DFT results

Within r²SCAN, the (110) facet of tetragonal Pt₁₂Si₅ (space group P4/n) is found to have a surface energy of 1.58 J/m².
Within r²SCAN, the (10-10) surface of Ba2Mg(CO3)3 (space group P31c) is found to have a surface energy of 0.65 J/m².
Within r²SCAN, the (101) facet of tetragonal Ga₂MgSiN₄ (space group I4̄2m) is found to have a surface energy of 2.61 J/m².
Within r²SCAN, the (011̄2) facet of rhombohedral TiCr₃Mg₂S₈ (space group R3̄m) (remark: may be polar) is found to have a surface energy of 0.76 J/m².
The (112̄0) facet of hexagonal InMgDy (space group P6̄2m) was studied in r²SCAN, where its surface energy equals 1.15 J/m².
The (110) facet of monoclinic SnZnAsP (space group Cc) was studied in r²SCAN+rVV10 (remark: may be polar), where its surface energy equals 0.99 J/m².
Within r²SCAN, the (111) surface of Mo3Mn3B8 (space group Pmm2) is found to have a surface energy of 2.15 J/m².
Within r²SCAN, the (113) facet of orthorhombic LiSb₃O₄Cl₂ (space group Amm2) is found to have a surface energy of 0.43 J/m².
Within r²SCAN, the (001) facet of orthorhombic ZnPd₃Eu₃As₄ (space group Pmmm) is found to have a surface energy of 0.94 J/m².
The (001) facet of tetragonal AlZn₂CuS₄ (space group I4̄2m) was studied in r²SCAN, where its surface energy equals 0.77 J/m².
Within r²SCAN, the (211) facet of cubic Pd₃Th (space group Pm3̄m) is found to have a surface energy of 1.34 J/m².
The (001) surface of ThRu2Si2 (space group I4/mmm) was studied in r²SCAN, where its surface energy equals 1.65 J/m².
The (100) surface of MgNiGe (space group Pnma) (no spin) was studied in r²SCAN, where its surface energy equals 1.19 J/m².
Within r²SCAN, the (010) surface of Cu2GeSe2S (space group Cmc21) is found to have a surface energy of 0.31 J/m².
Within r²SCAN, the (210) surface of Ti2NbZn (space group F-43m) is found to have a surface energy of 1.91 J/m².
The (111) facet of cubic cesium tin chloride was studied in r²SCAN+rVV10, where its surface energy equals 0.21 J/m².